Simulation summary

DFT-r2SCAN run on MnPd7Sb2As2 (I4/mmm) finished: states at the Fermi level = 0.38 per eV per atom
r2SCAN+rVV10 run on tetragonal ReOBr4 (I4/m) finished: electrons per atom (filled shells, Re 5d) = 4.7, band centre from the Fermi level (filled shells, Re 5d) = -4.40 eV, electrons per atom (filled shells, O 2p) = 4.7, band centre from the Fermi level (filled shells, O 2p) = -5.76 eV, electrons per atom (filled shells, Br 4p) = 5.2, band centre from the Fermi level (filled shells, Br 4p) = -2.31 eV